Computed values

Y/V co-substituted Pca2₁ Hf₀.₅Zr₀.₅O₂ (Y on 9.38% of cation sites, V on 9.38% of cation sites), stress-free, one quasi-random Hf13Zr13Y3V3O64 cell, single domain, axis 1 the long one and 3 along the polarization as counted from fluorite by LDA (remark: not checked against measurements) => elastic constant C44 67 GPa, elastic constant C55 48 GPa, elastic constant C66 78 GPa
polar ZrO₂ (Pca2_1, No. 29) with 12.5% Al occupancy of the cation positions, the dopants grouped on adjoining sites and 3.12% of the O positions left empty to compensate, stress-free, Zr28Al4O62 cell, single domain, axis 1 the long one and 3 along the polarization as counted from fluorite by r2SCAN (remark: not checked against measurements) => elastic constant C44 70 GPa, elastic constant C55 29 GPa, elastic constant C66 88 GPa
Pca2₁ Hf₀.₇₅Zr₀.₂₅O₂ with 3.12% Ge on the cation sites, stress-free, one quasi-random Hf23Zr8GeO64 cell, single domain, axis 1 the long one and 3 along the polarization as counted from fluorite by r2SCAN (remark: not checked against measurements) => elastic constant C44 90 GPa, elastic constant C55 78 GPa, elastic constant C66 121 GPa
Sc/P co-substituted Pca2₁ HfO₂ (Sc on 6.25% of cation sites, P on 6.25% of cation sites), stress-free, one quasi-random Hf28Sc2P2O64 cell, single domain, axis 1 the long one and 3 along the polarization as counted from fluorite by r2SCAN (remark: not checked against measurements) => elastic constant C44 74 GPa, elastic constant C55 41 GPa, elastic constant C66 86 GPa
Al/Mo co-substituted Pca2₁ HfO₂ (Al on 6.25% of cation sites, Mo on 3.12% of cation sites), stress-free, one quasi-random Hf29Al2MoO64 cell, single domain, axis 1 the long one and 3 along the polarization as counted from fluorite by PBEsol (remark: not checked against measurements) => elastic constant C44 84 GPa, elastic constant C55 74 GPa, elastic constant C66 115 GPa
polar orthorhombic (Pca21) HfO2 with Lu on 6.25% of the cation sites and compensating vacancies on 1.56% of the O sites, (001) film at +2% biaxial strain, one quasi-random Hf30Lu2O63 cell, single domain, axis 1 the long one and 3 along the polarization as counted from fluorite by LDA (remark: not checked against measurements) => elastic constant C44 86 GPa, elastic constant C55 78 GPa, elastic constant C66 111 GPa
polar orthorhombic (Pca21) Hf0.5Zr0.5O2 with Sc on 6.25% of the cation sites and H on 3.12% of the anion sites, stress-free, one quasi-random Hf15Zr15Sc2O62H2 cell, single domain, axis 1 the long one and 3 along the polarization as counted from fluorite by r²SCAN+rVV10 (remark: not checked against measurements) => elastic constant C44 88 GPa, elastic constant C55 91 GPa, elastic constant C66 127 GPa
Mg/W co-substituted Pca2₁ ZrO₂ (Mg on 6.25% of cation sites, W on 6.25% of cation sites), stress-free, one quasi-random Zr28Mg2W2O64 cell, single domain, axis 1 the long one and 3 along the polarization as counted from fluorite by LDA (remark: not checked against measurements) => elastic constant C44 81 GPa, elastic constant C55 84 GPa, elastic constant C66 117 GPa
Se-for-anion substituted Pca21 Hf₀.₅Zr₀.₅O₂, 1.56% of the anion sites, stress-free, one quasi-random Hf16Zr16O63Se cell, single domain, axis 1 the long one and 3 along the polarization as counted from fluorite by HSE06 (remark: not checked against measurements) => elastic constant C44 88 GPa, elastic constant C55 84 GPa, elastic constant C66 116 GPa
Pca2₁ Hf₀.₂₅Zr₀.₇₅O₂ with 3.12% Si on the cation sites, stress-free, one quasi-random Zr24Hf7SiO64 cell, single domain, axis 1 the long one and 3 along the polarization as counted from fluorite by r2SCAN (remark: not checked against measurements) => elastic constant C44 79 GPa, elastic constant C55 67 GPa, elastic constant C66 107 GPa
Ga/V co-substituted Pca2₁ ZrO₂ (Ga on 3.12% of cation sites, V on 3.12% of cation sites), stress-free, one quasi-random Zr30GaVO64 cell, single domain, axis 1 the long one and 3 along the polarization as counted from fluorite by r2SCAN (remark: not checked against measurements) => elastic constant C44 75 GPa, elastic constant C55 62 GPa, elastic constant C66 98 GPa